DFT results

rutile TiO2 codoped with 2 Ga_Ti and 1 Mo_Ti per 16 f.u., lowest arrangement found, stress-free, space group Cm, the ideal rutile cell's axes a ≤ b, single domain at 0 K and fixed strain by r²SCAN+rVV10 with PBEsol's Born charges and ε∞ (remark: this method missed its lab check; functionals disagree on whether it's polar; the cell is polar, so this may be a frozen ferroelectric's response; undoped rutile TiO2 comes out much too soft) -> lowest principal static dielectric constant 178, middle eigenvalue of the static dielectric tensor 197, largest principal static dielectric constant 252
baddeleyite (ZrO2), substitutional N impurity at the O site (NO), on the O site with 3 Zr neighbours at a mean 2.09 Å, net spin 0 μB at charge +3 and 1 μB at charge +2, in a metastable form at charge +3 by r2SCAN meta-GGA (remark: one charge is never the lowest (negative U); a lower electronic state was found; the host itself traps this carrier about as well; this method missed its lab check) -> (3+/2+) thermodynamic transition level above the valence band edge 0.02 eV, (3+/2+) thermodynamic transition level below the conduction band edge 4.14 eV